Crystal & System & Theory & Remark & Result \\
\hline
amorphous In-Ga-Zn oxide (In:Ga:Zn = 2:3:1) & Ga atom (bonded to 4 O; 2.77 Å from the defect) at an O vacancy (charge +2; the missing O was bonded to 3 In; nearest metals In at 2.2 Å, In at 2.4 Å, In at 2.7 Å, Ga at 2.8 Å and Zn at 3.3 Å) & HSE06 on r2SCAN geometries & such values missed their lab check; a learned potential made the glass & gallium-71 quadrupolar coupling C_Q 11.9 MHz \\
amorphous In-Ga-Zn-O (In:Ga:Zn = 1:2:1) & Ga atom (bonded to 6 O at 1.90 to 2.29 Å), defect-free, melt-quenched sample 8 & r2SCAN with semicore states & such values missed their lab check; a learned potential made the glass & gallium-71 quadrupolar coupling C_Q 23.8 MHz \\
amorphous In-Ga-Zn-O (In:Ga:Zn = 2:1:2) & Ga atom (bonded to 4 O at 1.81 to 1.88 Å), defect-free, melt-quenched sample 5 & LAK on r2SCAN geometries & such values missed their lab check; a learned potential made the glass & gallium-71 quadrupolar coupling C_Q -14.8 MHz \\
amorphous oxide of In and Ga in the atomic ratio 1:5 & Ga atom (with a share of the trapped electrons; neighbours O at 1.85, 1.86 and 1.92 Å; nearest metal Ga at 2.44 Å; 4.18 Å from the defect) at interstitial H (charge -1; as a hydroxyl; nearest metals Ga at 2.6 Å, Ga at 2.6 Å, Ga at 2.7 Å, Ga at 2.8 Å and Ga at 3.0 Å) & LAK on r2SCAN geometries & such values missed their lab check; a learned potential made the glass; metals trap two of the electrons, and in HSE06 such forms are almost never as stable as charge +1; includes a lasting rearrangement of the glass & gallium-71 quadrupolar coupling C_Q -21.0 MHz; electric field gradient asymmetry parameter 0.39 \\
amorphous In-Ga-Zn oxide (In:Ga:Zn = 1:3:2) & Ga atom (bonded to 4 O; 2.60 Å from the defect) at interstitial H (charge -1; as H on metal; nearest metals Zn at 1.7 Å, Zn at 1.7 Å, Ga at 2.6 Å, Ga at 3.0 Å and Zn at 3.6 Å) & HSE06 on r2SCAN geometries & such values missed their lab check; a learned potential made the glass; usually not the lowest form at this charge & gallium-71 quadrupolar coupling C_Q 7.0 MHz \\
amorphous Ga-Zn oxide (Ga:Zn = 2:1) & Ga atom (bonded to 4 O; 3.18 Å from the defect) at interstitial H (charge -1; as a hydroxyl; nearest metals Ga at 2.4 Å, Zn at 2.5 Å, Zn at 2.7 Å, Ga at 3.2 Å and Ga at 3.2 Å) & HSE06 on r2SCAN geometries & such values missed their lab check; a learned potential made the glass; metals trap two of the electrons & gallium-71 quadrupolar coupling C_Q -16.2 MHz \\
amorphous In-Ga-Zn-O (In:Ga:Zn = 2:1:3) & Ga atom (bonded to 5 O; 3.45 Å from the defect) at an O vacancy with one H 3.7 Å away (charge +1; as H on metal; the missing O was bonded to 3 In and 2 Zn; the metals nearest to the vacant site are Zn at 2.2 Å, In at 2.2 Å, In at 2.3 Å, In at 2.5 Å and Zn at 2.5 Å) & HSE06 on r2SCAN geometries & such values missed their lab check; a learned potential made the glass & gallium-71 quadrupolar coupling C_Q -21.0 MHz \\
amorphous In-Ga-Zn-O (In:Ga:Zn = 3:2:1) & Ga atom (bonded to 4 O; to 5 O without the defect; 2.32 Å from the defect) at an O vacancy with one H 2.4 Å away (charge -1; as H on metal; the missing O was bonded to 1 In, 1 Ga and 2 Zn; the metals nearest to the vacant site are In at 1.7 Å, In at 1.9 Å, Ga at 2.5 Å, In at 2.5 Å and In at 3.4 Å) & DFT-r2SCAN & such values missed their lab check; a learned potential made the glass; it may ionize in a larger cell; metals trap two of the electrons, and in HSE06 such forms are almost never as stable as charge +1 & gallium-71 quadrupolar coupling C_Q -21.9 MHz; electric field gradient asymmetry parameter 0.32 \\